Computed values

With PET-OMAD-S (machine-learned potential), we obtain for ZnInCd$_{3}$ (space group Cm) (remark: without LO-TO splitting) a maximum zone-center phonon frequency (no LO-TO splitting) of 188 cm^-1.
With r²SCAN, we obtain for Rb$_{2}$K$_{2}$BeAsP (space group R3m) (-1% uniaxial deformation along [11$\bar{2}$0]) (remark: without LO-TO splitting) a maximum zone-center phonon frequency (no LO-TO splitting) of 838 cm^-1.
With GGA-PBEsol, we obtain for Ga$_{4}$SbPBi$_{2}$ (space group I$\bar{4}$) (remark: without LO-TO splitting) a maximum zone-center phonon frequency (no LO-TO splitting) of 327 cm^-1.
With GGA-PBEsol, we obtain for Ba$_{3}$MoO$_{6}$ (space group C2/m) (remark: without LO-TO splitting) a maximum zone-center phonon frequency (no LO-TO splitting) of 747 cm^-1.
When unstrained SnO2 (rutile, P42/mnm) is measured, the highest zone-centre phonon is 782 cm⁻¹ (single crystal, B2g). With HSE06, we obtain for rutile SnO2 (space group P42/mnm) (+1.5% biaxial strain in the (100) plane) (remark: without LO-TO splitting) a maximum zone-center phonon frequency (no LO-TO splitting) of 763 cm^-1.
With PET-OMat-S (machine-learned potential), we obtain for W$_{2}$RuNi (space group Pmm2) (+1% uniaxial deformation along [001]) (remark: without LO-TO splitting) a maximum zone-center phonon frequency (no LO-TO splitting) of 223 cm^-1.
With r²SCAN, we obtain for B2 RuAl ((110) biaxial strain, ε = +1.5%) (remark: without LO-TO splitting) a maximum zone-center phonon frequency (no LO-TO splitting) of 327 cm^-1.
With GGA-PBEsol, we obtain for ordered Sn$_{0.25}$Si$_{0.75}$ (space group R$\bar{3}$m) ((0001) biaxial strain, ε = +3%) (remark: without LO-TO splitting) a maximum zone-center phonon frequency (no LO-TO splitting) of 463 cm^-1.